Computed values

Si$_{5}$CGe$_{4}$ in R3m, rhombohedral / rev-vdW-DF2 / D(E) averaged from about 0.2 eV below to about 0.2 eV above E$_{F}$ 0.049 states/eV per atom
MoCoAl$_{2}$ in P4/mmm, tetragonal / WC (remark: doubtful: the average over energy may be far from the value at the Fermi level itself, and can even change the other way) / D(E) averaged from about 0.2 eV below to about 0.2 eV above E$_{F}$ 0.609 states/eV per atom
ZrTiN2 in P-3m1 / optB86b-vdW / D(E) averaged from about 0.2 eV below to about 0.2 eV above E$_{F}$ 0.433 states/eV per atom
Al$_{2}$B$_{2}$N$_{3}$Sb in Amm2, orthorhombic, P = 8 GPa / revPBE / D(E) averaged from about 0.2 eV below to about 0.2 eV above E$_{F}$ 0.161 states/eV per atom
β-tin elemental silicon, under uniaxial strain of +1.2% in the [110] direction / PBE / D(E) averaged from about 0.2 eV below to about 0.2 eV above E$_{F}$ 0.353 states/eV per atom / mean magnitude of the group velocity on the Fermi surface 12.67 10⁵ m/s / energy difference ΔE with respect to the unstrained lattice 1.358 meV atom⁻¹ / axial stress under uniaxial loading (tensile positive) 1.999 GPa
L10 NiFe in P4/mmm / revPBE / D(E) averaged from about 0.2 eV below to about 0.2 eV above E$_{F}$ 0.663 states/eV per atom / mean magnitude of the group velocity on the Fermi surface 4.516 10⁵ m/s / electron spin polarization in an energy window around E$_{F}$ -51.21 % / largest local magnetic moment (spin contribution) 2.766 μB [measured: Fe0.5Ni0.5 (alloy, Fm-3m): ordered moment 2.6 μB (for Fe, neutron diffraction and magnetometry)]
WP (tungsten monophosphide) in P$\bar{6}$m2, hexagonal, P = 2.5 GPa / WC / D(E) averaged from about 0.2 eV below to about 0.2 eV above E$_{F}$ 0.371 states/eV per atom / mean magnitude of the group velocity on the Fermi surface 6.974 10⁵ m/s
SbVS$_{4}$ in P3m1, trigonal, -3% (0001) biaxial strain / PBE+D3(BJ) / D(E) averaged from about 0.2 eV below to about 0.2 eV above E$_{F}$ 0.445 states/eV per atom / electron spin polarization in an energy window around E$_{F}$ 25.89 % / largest local magnetic moment (spin contribution) 1.034 μB / energy difference ΔE with respect to the unstrained lattice 17.64 meV atom⁻¹ / average in-plane stress (σ$_{xx}$ + σ$_{yy}$)/2 (tensile > 0) -4.864 GPa
TaWMo$_{2}$P$_{4}$ in P3m1, trigonal / PBEsol / D(E) averaged from about 0.2 eV below to about 0.2 eV above E$_{F}$ 0.799 states/eV per atom
HfZr$_{2}$N$_{3}$ in P$\bar{3}$m1, trigonal / PBEsol / D(E) averaged from about 0.2 eV below to about 0.2 eV above E$_{F}$ 0.303 states/eV per atom
Eu2GaAl3 in R-3m / r2SCAN (remark: doubtful) / D(E) averaged from about 0.2 eV below to about 0.2 eV above E$_{F}$ 1.091 states/eV per atom / electron spin polarization in an energy window around E$_{F}$ 63.07 %
BiSb (bismuth antimonide) in Pm$\bar{3}$m, cubic / r2SCAN (remark: doubtful) / D(E) averaged from about 0.2 eV below to about 0.2 eV above E$_{F}$ 0.593 states/eV per atom
HfSTe in P3m1, -1% uniaxial strain along [11-20] / AM05 / D(E) averaged from about 0.2 eV below to about 0.2 eV above E$_{F}$ 0.241 states/eV per atom / mean magnitude of the group velocity on the Fermi surface 4.106 10⁵ m/s
germanium-II / RPBE / D(E) averaged from about 0.2 eV below to about 0.2 eV above E$_{F}$ 0.399 states/eV per atom / mean magnitude of the group velocity on the Fermi surface 13.39 10⁵ m/s
Pt3Hg in Pm-3m, -0.8% biaxial strain in the (111) plane / LDA / D(E) averaged from about 0.2 eV below to about 0.2 eV above E$_{F}$ 0.926 states/eV per atom / mean magnitude of the group velocity on the Fermi surface 4.086 10⁵ m/s / energy difference ΔE with respect to the unstrained lattice 1.544 meV atom⁻¹ / average in-plane stress (σ$_{xx}$ + σ$_{yy}$)/2 (tensile > 0) -2.421 GPa
Ta$_{2}$TiC$_{3}$ in Immm, orthorhombic / PBE / D(E) averaged from about 0.2 eV below to about 0.2 eV above E$_{F}$ 0.310 states/eV per atom
Ga$_{2}$SbP$_{2}$As in Imm2, orthorhombic / PBE+D3(BJ) / D(E) averaged from about 0.2 eV below to about 0.2 eV above E$_{F}$ 0.140 states/eV per atom
GeCSi$_{6}$ in Pm, monoclinic / r2SCAN / D(E) averaged from about 0.2 eV below to about 0.2 eV above E$_{F}$ 0.057 states/eV per atom
Fe$_{2}$Ni$_{3}$ in P$\bar{3}$m1, trigonal, -1.5% (0001) biaxial strain / WC / D(E) averaged from about 0.2 eV below to about 0.2 eV above E$_{F}$ 1.201 states/eV per atom / electron spin polarization in an energy window around E$_{F}$ -51.56 % / largest local magnetic moment (spin contribution) 2.424 μB
HfTi$_{2}$MoSi$_{4}$ in Pmm2, orthorhombic / r2SCAN / D(E) averaged from about 0.2 eV below to about 0.2 eV above E$_{F}$ 0.496 states/eV per atom
TiTaC2 in R-3m, on the lattice of VTaC2 / PBE / D(E) averaged from about 0.2 eV below to about 0.2 eV above E$_{F}$ 0.282 states/eV per atom / mean magnitude of the group velocity on the Fermi surface 6.872 10⁵ m/s
CoMoS$_{2}$Se$_{2}$, 2D slab, uniaxial strain of -3% in the sheet plane, transverse to the shortest primitive vector / PBEsol / D(E) averaged from about 0.2 eV below to about 0.2 eV above E$_{F}$ 0.606 states/eV per atom / electron spin polarization in an energy window around E$_{F}$ 53.66 % / largest local magnetic moment (spin contribution) 0.691 μB
RuRhAl2 in P4/mmm / TPSS / D(E) averaged from about 0.2 eV below to about 0.2 eV above E$_{F}$ 0.417 states/eV per atom / mean magnitude of the group velocity on the Fermi surface 5.377 10⁵ m/s
MnFeNi$_{6}$ in P4/mmm, tetragonal / LDA / D(E) averaged from about 0.2 eV below to about 0.2 eV above E$_{F}$ 0.807 states/eV per atom / electron spin polarization in an energy window around E$_{F}$ -26.98 % / largest local magnetic moment (spin contribution) 3.007 μB
MoReS$_{2}$Se$_{2}$ in P$\bar{6}$m2, hexagonal, under uniaxial strain of -1.5% in the [11$\bar{2}$0] direction / PBE+D3(BJ) / D(E) averaged from about 0.2 eV below to about 0.2 eV above E$_{F}$ 0.349 states/eV per atom / energy difference ΔE with respect to the unstrained lattice 2.400 meV atom⁻¹ / axial stress under uniaxial loading (tensile positive) -2.915 GPa
Ni$_{4}$AuCuSn$_{2}$ in Amm2, orthorhombic, under uniaxial strain of +1% in the [100] direction / PBE / D(E) averaged from about 0.2 eV below to about 0.2 eV above E$_{F}$ 0.581 states/eV per atom
IrAgCdSn in P2$_{1}$, monoclinic, -1.6% (100) biaxial strain / revPBE / D(E) averaged from about 0.2 eV below to about 0.2 eV above E$_{F}$ 0.259 states/eV per atom
TaWCN in R3m, rhombohedral / LDA / D(E) averaged from about 0.2 eV below to about 0.2 eV above E$_{F}$ 0.319 states/eV per atom / mean magnitude of the group velocity on the Fermi surface 6.687 10⁵ m/s
Ga$_{3}$NPAs in P3m1, trigonal, same cell size and shape as Al$_{3}$NPAs / PBE / D(E) averaged from about 0.2 eV below to about 0.2 eV above E$_{F}$ 0.090 states/eV per atom
hexagonal dicobalt germanide in P6$_{3}$/mmc, hexagonal, P = 4 GPa / PBE / D(E) averaged from about 0.2 eV below to about 0.2 eV above E$_{F}$ 1.076 states/eV per atom
Li2AuGa in F-43m, at 5 GPa / r2SCAN+SOC / D(E) averaged from about 0.2 eV below to about 0.2 eV above E$_{F}$ 0.268 states/eV per atom / mean magnitude of the group velocity on the Fermi surface 10.83 10⁵ m/s
CsCl-type RhIn / WC / D(E) averaged from about 0.2 eV below to about 0.2 eV above E$_{F}$ 0.558 states/eV per atom / mean magnitude of the group velocity on the Fermi surface 3.832 10⁵ m/s